Simulation summary

r²SCAN gives monoclinic sodium copper manganese oxide (Na<sub>2</sub>CuMnO<sub>4</sub>) (space group P2/m, no. 10) an average manganese spin moment with its induced spin polarisation included of 3.95 μB.

r2SCAN+rVV10 predicts that monoclinic MnN<sub>2</sub>F<sub>2</sub> (space group C2/m, no. 12) has an average manganese spin moment with its induced spin polarisation included of 5 μB.

r²SCAN predicts that monoclinic lithium platinum oxide (Li<sub>5</sub>PtO<sub>5</sub>) (space group C2/m, no. 12) has an average platinum spin moment with its induced spin polarisation included of 0.99 μB.

r²SCAN predicts that NiCu (space group Pmma) has an average nickel spin moment with its induced spin polarisation included of 0.43 μB.

r2SCAN+U gives tetragonal GaCrAsO<sub>6</sub> (space group P4<sub>2</sub>nm, no. 102) an average chromium spin moment with its induced spin polarisation included of 2 μB.

r²SCAN gives Ni2MnSnO6 (space group R3) an average manganese spin moment with its induced spin polarisation included of 2.96 μB.

r²SCAN gives trigonal lithium silver technetium chloride (LiAgTcCl<sub>6</sub>) (space group P-31c, no. 163) an average technetium spin moment with its induced spin polarisation included of 3 μB.

r²SCAN predicts that hexagonal gadolinium aluminum vanadium sulfide (Gd<sub>3</sub>AlVS<sub>7</sub>) (space group P6<sub>3</sub>, no. 173) has an average gadolinium spin moment with its induced spin polarisation included of 6.99 μB and an average vanadium spin moment with its induced spin polarisation included of 2.75 μB.

r²SCAN gives monoclinic VSbSe (space group C2/m, no. 12) an average vanadium spin moment with its induced spin polarisation included of 1.55 μB.

r²SCAN predicts that layered perovskite Sr2RuO4 (space group I4/mmm) has an average ruthenium spin moment with its induced spin polarisation included of 1.99 μB.

r2SCAN+U predicts that triclinic strontium scandium tungsten oxide (Sr<sub>2</sub>ScWO<sub>6</sub>) (space group P-1, no. 2) has an average tungsten spin moment with its induced spin polarisation included of 1 μB.

r²SCAN gives ZrVCo4 (space group F-43m) an average vanadium spin moment with its induced spin polarisation included of 2 μB and an average cobalt spin moment with its induced spin polarisation included of 1.29 μB.

r²SCAN gives tetragonal calcium silver magnesium fluoride (CaAgMgF<sub>6</sub>) (space group P4<sub>2</sub>nm, no. 102) an average silver spin moment with its induced spin polarisation included of 1 μB.

r²SCAN gives Cr2(CN2)3 (space group R-3c) an average chromium spin moment with its induced spin polarisation included of 3 μB.

r2SCAN+U+rVV10 predicts that monoclinic potassium cobalt ruthenium chloride (KCoRuCl<sub>6</sub>) (space group C2, no. 5) has an average cobalt spin moment with its induced spin polarisation included of 3 μB and an average ruthenium spin moment with its induced spin polarisation included of 1 μB.

r²SCAN predicts that orthorhombic La<sub>2</sub>NiO<sub>3</sub>F<sub>2</sub> (space group Cccm, no. 66) has an average nickel spin moment with its induced spin polarisation included of 1.86 μB.

r2SCAN+U predicts that trigonal magnesium chromium fluoride (MgCrF<sub>6</sub>) (space group P312, no. 149) has an average chromium spin moment with its induced spin polarisation included of 2 μB.

r2SCAN+U predicts that monoclinic Tl<sub>2</sub>FeP<sub>2</sub>O<sub>6</sub> (space group C2/m, no. 12) has an average iron spin moment with its induced spin polarisation included of 4 μB.

r²SCAN gives tetragonal BaFe<sub>4</sub>Sb<sub>2</sub>O<sub>12</sub> (space group I4/m, no. 87) an average iron spin moment with its induced spin polarisation included of 4.84 μB.

r²SCAN predicts that VPtGe (space group P21/m) (remark: With all its spins parallel, the crystal lies 104 meV per spin above this order in r2SCAN, which is far less than in the model. So its spins don't follow the model, and none of these values can be relied on) has an average vanadium spin moment with its induced spin polarisation included of 1.51 μB.

r2SCAN+U gives trigonal zinc nickel manganese fluoride (ZnNiMnF<sub>6</sub>) (space group P-31c, no. 163) an average nickel spin moment with its induced spin polarisation included of 2 μB and an average manganese spin moment with its induced spin polarisation included of 5 μB.

r2SCAN+U predicts that monoclinic CuGeTeO<sub>6</sub> (space group C2/c, no. 15) has an average copper spin moment with its induced spin polarisation included of 1 μB.

r2SCAN+U predicts that monoclinic barium chromium fluoride (BaCrF<sub>6</sub>) (space group C2/m, no. 12) has an average chromium spin moment with its induced spin polarisation included of 2 μB.

r2SCAN+U predicts that tetragonal cerium zirconium molybdenum oxide (CeZrMoO<sub>6</sub>) (space group P4<sub>2</sub>nm, no. 102) has an average molybdenum spin moment with its induced spin polarisation included of 2 μB.